{"compound": "Ca-Mg-Bi compound CaMg2Bi2", "space_group": "P-3m1, trigonal", "system": "+1% biaxial strain in the (0001) plane", "method": "GGA-PBEsol", "strain normal to the (0001) plane [%]": -0.683}
{"compound": "Zr6Al2CO", "space_group": "C2/m, monoclinic", "method": "GGA-PBEsol", "volume [Å³ per atom]": 17.3}
{"compound": "alpha-quartz SiO2", "system": "-1.2% biaxial strain in the (10-10) plane", "method": "PET-MAD-S 1.6 (machine-learned potential)", "energy relative to the unstrained cell [meV/atom]": 1.076, "mean in-plane stress, positive in tension [GPa]": -1.158}
{"compound": "In2NP", "space_group": "P-4m2", "method": "PBE+D3(BJ)", "bulk modulus [GPa]": 87}
{"compound": "lanthanum yttrium aluminum oxide LaYAl2O6", "space_group": "P4/mmm, tetragonal", "method": "WC", "volume [Å³ per atom]": 10.4}
{"compound": "mercury zinc sulfide HgZn3S4", "space_group": "P3m1, trigonal", "system": "+1.5% biaxial strain in the (0001) plane, other dimensions held", "method": "PET-OMat-S (machine-learned potential)", "energy relative to the unstrained cell [meV/atom]": 4.126, "mean in-plane stress, positive in tension [GPa]": 1.974}
{"compound": "rubidium tin bromide RbSnBr3", "space_group": "Pm-3m, cubic", "system": "at 2 GPa", "method": "PW91", "remark": "without LO-TO splitting", "top optical phonon [cm⁻¹]": 118}
{"compound": "Cr-Fe-Cu-Ga compound CrFeCuGa", "space_group": "P4mm, tetragonal", "system": "at 16 GPa", "method": "GGA-PBE", "density of states within about 0.4 eV of the Fermi level [states/eV per atom]": 0.820, "largest spin moment on one atom [μB]": 2.741}
{"compound": "cubic SrHfO3", "space_group": "Pm-3m", "system": "at 5 GPa", "experiment": "SrHfO3 (cubic perovskite, Pm-3m) at ambient pressure: band gap 6.1 eV", "method": "GW (G₀W₀@PBE)", "theoretical band gap [eV]": 5.44}
{"compound": "sodium copper niobium oxide Na2CuNbO4", "space_group": "P-6m2, hexagonal", "system": "at 1.5 GPa", "method": "GGA-PBE", "change in volume [%]": -2.754}
{"compound": "zinc tin oxide ZnSnO3", "space_group": "P2/c, monoclinic", "method": "MACE-MPA-0+D3(BJ) (machine-learned potential)", "energy of formation [eV per atom]": -1.62}
{"compound": "NaCl-type GaN", "method": "LDA", "energy relative to the wurtzite structure [meV/atom]": 427.7}